[PBEsol] cubic W (Im-3m), random substitution of tungsten by tin, c = 3.0/100 per lattice site: Fermi-level DOS per atom = 0.43 states/(eV atom)
[r²SCAN+rVV10 on r²SCAN geometries] additional Fe atom in F-doped silica glass (SiOF) with 7% F, EF halfway between the valence and conduction band edges (remark: not checked against measurements; the glass is a bond-switching model): most stable charge state = 1 e
[r²SCAN+rVV10] hydroxylated rutile-phase SnO2(110) bearing 4.7 terminal and 4.7 bridging OH groups per nm², reaction O-H* + O-Sn(OH)3* → (O)2Sn(OH)2* + H2O (condensation; following O-H* + SnCl4 → O-SnCl3* + HCl and then O-SnCl3* + H2O → O-SnCl2(OH)* + HCl and then O-SnCl2(OH)* + H2O → O-SnCl(OH)2* + HCl and then O-SnCl(OH)2* + H2O → O-Sn(OH)3* + HCl; the grafted Sn is bonded to one O and one OH of the surface), in-plane supercell area 1.29 nm² (remark: sensitive to the slab's thickness): R(H-O) in the transition-state geometry, new bond = 1.14 angstrom, R(O-H) in the transition-state geometry, bond broken = 1.27 angstrom, R(Sn-O) in the transition-state geometry, bond broken = 2.11 angstrom, lower bound on the imaginary frequency of the transition state = 88 1/cm
[r2SCAN] a-Ga-Zn-O (cation ratio Ga:Zn = 2:1), O atom (bonded to 2 Ga and 1 Zn; 3.09 Å from the defect) at an O vacancy (charge 0; the missing O was bonded to 2 Ga and 2 Zn; nearest metals Ga at 1.6 Å, Ga at 1.8 Å, Zn at 2.5 Å, Zn at 2.6 Å and Zn at 2.8 Å) (remark: such values missed their lab check; a learned potential made the glass): C_Q (e²qQ/h) of ¹⁷O = 5.75 MHz, quadrupole asymmetry parameter η = 0.24
[PBEsol] Mo_W at the (103)[010] symmetric tilt grain boundary in C11b WSi2, solute coverage of one atom per 1.00 nm² (remark: not checked against measurements): solute segregation energy to the energetically preferred site from a substitutional site in bulk WSi2 (negative if bound) = -0.03 eV
[transition-state theory on rev-vdW-DF2//r²SCAN+rVV10] amorphous SiO2 with 4.1 OH per nm², reaction O-H* + O-P(NMe2)2* → (O)2P(NMe2)* + HNMe2 (later ligand exchange; following O-H* + P(NMe2)3 → O-P(NMe2)2* + HNMe2; the grafted P is bonded to one O of the surface), 1.45 nm² cell (remark: r2SCAN+rVV10 missed its lab check on barriers; a lower path may exist; one patch of a glass that a learned potential made): log₁₀(k/s⁻¹) for barrier crossing at 100 °C = -0.2, log₁₀(k/s⁻¹) for barrier crossing at 200 °C = 2.8, log₁₀(k/s⁻¹) for barrier crossing at 300 °C = 4.7, log₁₀(k/s⁻¹) for barrier crossing at 400 °C = 6.1
[RPBE//r²SCAN+rVV10] rearranged bare β-Si3N4(0001) after hydrogen adsorption to a coverage of 2.7 nm⁻², reaction H(g) → H(surface), 1.50 nm² slab cell (remark: not checked against measurements; its edge-sharing tetrahedra may be unusually reactive): average reaction energy from zero to this coverage = -3.52 eV
[optB88-vdW//rev-vdW-DF2] reaction MoF5(g) + 13/2 Si2Cl6(g) → MoSi2(s) + 39/4 SiCl4(g) + 5/4 SiF4(g) (remark: this method missed its lab check, putting depositions too far uphill): electronic contribution to the reaction energy = -6.87 eV, ΔG at 200 °C with each gas at 1 bar = -8.43 eV, ΔG at 300 °C with each gas at 1 bar = -8.71 eV, ΔG at 400 °C with each gas at 1 bar = -8.97 eV
[ωB97X-D3(BJ)] the reactant complex of the gas-phase silylation RhCl3 + Si2Cl6 → Rh(SiCl3)Cl2 + SiCl4, singlet: Rh–Cl distance for the extra bond between the two reactants = 2.51 angstrom, Mayer bond order (MBO) of the additional Rh–Cl bond linking the reactants = 0.38, net Hirshfeld charge on the first reactant moiety = -0.25 e
[rev-vdW-DF2//r²SCAN+rVV10] fluorinated wurtzite ZnO(10-10) with 11.9 F/nm², ligand transfer F* + WCl6 → Cl* + WFCl5, which hands Cl to a top Zn atom (originally bonded to 4 F and 1 O), 1.34 nm² slab cell (remark: not checked against measurements; the surface is metastable, as it has a lower form): adsorption energy of the reactant in the initial state, negative when bound = -0.42 eV, overall reaction energy, separated reactants to separated products = -0.72 eV, energy of the adsorbed product state with respect to the separated reactants = -0.64 eV, desorption energy of the product molecule = -0.08 eV
[HSE06] beta-Ga2O3 (C2/m), C on O's site next to Sn on Ga's site, charge 0, spin 1/2, on the Ga site with 6 O at a mean 2.00 Å and the O site with 3 Ga at a mean 1.87 Å, about Cs symmetry, nucleus: O with 4 Ga at 1.89 to 2.09 Å, 2.98 Å from the atom with the most spin, mean of 2 alike (remark: this charge is never the stable one): ¹⁷O A-tensor eigenvalue of smallest magnitude = -2.87 MHz, principal component of A(¹⁷O) with the second-largest magnitude = -3.02 MHz, largest-magnitude principal value of the ¹⁷O hyperfine tensor = -7.13 MHz, core-polarisation term of the isotropic ¹⁷O HFCC = 0.78 MHz
[HISS] one Cl atom replacing one O atom in amorphous In-Ga-Zn oxide (In:Ga:Zn atomic ratio 1:1:2), mean value over the sites (remark: a learned potential made the glass; not checked against measurements; some of its traps are shallow in r2SCAN, and may ionise in a larger cell): (+/−) defect level below the bottom of the conduction band = -0.68 eV